| Crystal | Symmetry | System | Functional | Remark | Distance between Mo and its 4 nearest P neighbours [Å] | Longitudinal force constant ΦL(Mo–P) for the 4 P atoms nearest to Mo [eV/Å²] |
|---|---|---|---|---|---|---|
| zinc blende GaP | F-43m | molybdenum incorporated on the gallium sublattice, q = +1, 2 unpaired spins | HSE06 | from a small supercell, whose images affect the defect strongly | 2.37 | 9.5 |